Task: estimate the LAK result for tetragonal AlPd2Pt (space group No. 123).
Answer: D(E) averaged from about 0.2 eV below to about 0.2 eV above EF 0.440 states/eV per atom and mean magnitude of the group velocity on the Fermi surface 7.262 10⁵ m/s

Q: What does r2SCAN+SOC give for trigonal CSi5 (space group No. 156)?
A: The D(E) averaged from about 0.2 eV below to about 0.2 eV above EF is 0.067 states/eV per atom.